We ran HISS on fluorine interstitial defect in amorphous In-Ga-Zn oxide of metal composition In:Ga:Zn = 2:1:2 (averaged over sites) (remark: a learned potential made the glass; not checked against measurements; a lower hop is often missed; one hop doesn't show how mobile it is) and found that its lowest single-hop barrier (charge -1, F moves to another place) is 0.79 eV.
We ran DFT (r2SCAN) on F_O in amorphous In-Ga-Zn-O (In:Ga:Zn = 3:2:1) (averaged over sites) (remark: a learned potential made the glass; not checked against measurements; a lower hop is often missed; one hop doesn't show how mobile it is) and found that its lowest single-hop barrier (charge +1, F moves to another place) is 1.47 eV.
We ran DD-PBE0 on interstitial Cl in amorphous InGaZnO4 of low density (5.24 g/cm³) (mean over sites) (remark: a learned potential made the glass; not checked against measurements; a lower hop is often missed; one hop doesn't show how mobile it is) and found that its lowest single-hop barrier (charge -1, Cl moves to another place) is 0.65 eV.
When interstitial H in amorphous In-Sn oxide (In:Sn = 1:1) (mean over sites) is calculated with DD-PBE0 (remark: a learned potential made the glass; not checked against measurements; in r2SCAN it would probably ionise first at some sites; a larger cell would probably lower r2SCAN's barrier at some sites), the lowest single-hop barrier (charge -1, H moves among the metals) is 0.82 eV.
We ran hybrid DFT (HSE06) on hydrogen interstitial defect in amorphous In-Ga-Sn oxide of metal composition In:Ga:Sn = 4:1:1 (avg. of 3 sites, 1 In + 1 Sn around the O of the OH group) (remark: a learned potential made the glass; not checked against measurements) and found that its lowest single-hop barrier (charge +1, the proton moves to another O) is 0.74 eV.
We ran DD-PBE0 on fluorine interstitial defect in amorphous In-Ga-Zn oxide of metal composition In:Ga:Zn = 3:1:2 (averaged over sites) (remark: a learned potential made the glass; not checked against measurements; a lower hop is often missed; one hop doesn't show how mobile it is) and found that its lowest single-hop barrier (charge -1, F moves to another place) is 1.03 eV.
We ran HISS on an O vacancy holding two H in amorphous In-Ga oxide (In:Ga = 1:1) (averaged over sites) (remark: a learned potential made the glass; not checked against measurements) and found that its lowest single-hop barrier (charge 0, H moves among the metals) is 1.05 eV.
We ran DFT (r2SCAN) on interstitial O in amorphous In-Zn-O with an In/Zn atomic ratio of 1/5 (averaged over sites) (remark: a learned potential made the glass; not checked against measurements; it may sooner change its charge at most sites; a lower hop is often missed) and found that its lowest single-hop barrier (charge -2, the spare oxide ion moves on) is 1.12 eV and its lowest single-hop barrier (charge 0, the O-O bond passes to another pair of O) is 0.94 eV.